First-principles data

revPBE predicts that Zn3Mn in P4/mmm, #123 (+2.25% biaxial (100) strain at constant perpendicular cell length) has a density of states within about 0.4 eV of the Fermi level of 0.450 states/eV per atom and a largest spin moment on one atom of 3.243 μB. Experimentally, unstrained Zn3Mn (α) has an ordered moment of 2.5 μB (for Mn, neutron diffraction).

DFT-PBE gives Ga2Mo3Ta3C4 in P3m1, #156 a density of states within about 0.4 eV of the Fermi level of 0.431 states/eV per atom.

DFT-PBEsol predicts that SnFe6Ge2Si3 in P3m1, #156 has a density of states within about 0.4 eV of the Fermi level of 0.870 states/eV per atom, a spin polarisation near the Fermi level of -60.71 % and a largest spin moment on one atom of 1.150 μB.

DFT (LDA) gives ordered In2Se0.5S0.5 in P3m1, #156 a density of states within about 0.4 eV of the Fermi level of 0.290 states/eV per atom.

RPBE gives Ni5Pd2PtSi8 in Pm, #6 ((100) plane strained biaxially by -4.5%) a density of states within about 0.4 eV of the Fermi level of 0.278 states/eV per atom.

DFT-PBE gives SnRuSr2O6 in P4/mbm, #127 a density of states within about 0.4 eV of the Fermi level of 0.277 states/eV per atom, a spin polarisation near the Fermi level of -27.04 % and a largest spin moment on one atom of 1.221 μB.

DFT-PBEsol gives YbC6 in P63/mmc (-2.25% biaxial strain in the (0001) plane, other dimensions held) a density of states within about 0.4 eV of the Fermi level of 0.320 states/eV per atom, an energy relative to the unstrained cell of 28.81 meV/atom and a mean in-plane stress, positive in tension of -21.38 GPa.

DFT-PBEsol predicts that RuPbO4 in P-421m, #113 ((100) plane strained biaxially by -2%) (remark: doubtful: the average over energy may be far from the value at the Fermi level itself, and can even change the other way) has a density of states within about 0.4 eV of the Fermi level of 0.440 states/eV per atom.

DFT-PBEsol gives ZrMo3S8 in P-6m2, #187 a density of states within about 0.4 eV of the Fermi level of 0.140 states/eV per atom.

DFT-PBEsol predicts that Nb2ZnSe6 in P42/mnm, #136 (under 6 GPa) has a density of states within about 0.4 eV of the Fermi level of 0.484 states/eV per atom.

DFT-PBE predicts that Nb2TaTi3C6 in P2/m, #10 (+4.5% [100]/[001] shear strain) has a density of states within about 0.4 eV of the Fermi level of 0.307 states/eV per atom.

DFT-PBEsol predicts that CoRh in P-3m1, #164 (ε_[11-20] = +1%, uniaxial) has a density of states within about 0.4 eV of the Fermi level of 1.263 states/eV per atom and a largest spin moment on one atom of 1.762 μB.

DFT (LDA) gives Ti4Si3Ge in Pmmm a density of states within about 0.4 eV of the Fermi level of 0.649 states/eV per atom.

DFT-PBE predicts that Cr4MgO8 in F-43m, #216 ((001) plane strained biaxially by -1%) has a density of states within about 0.4 eV of the Fermi level of 0.512 states/eV per atom, a spin polarisation near the Fermi level of 99.90 %, a largest spin moment on one atom of 2.078 μB, an energy relative to the unstrained cell of 1.362 meV/atom and a mean in-plane stress, positive in tension of -1.833 GPa.

WC predicts that Hf3V5N8 in Pmm2 has a density of states within about 0.4 eV of the Fermi level of 0.468 states/eV per atom.

optB88-vdW gives W3NbS8 in P-6m2, #187 (remark: doubtful) a density of states within about 0.4 eV of the Fermi level of 0.189 states/eV per atom.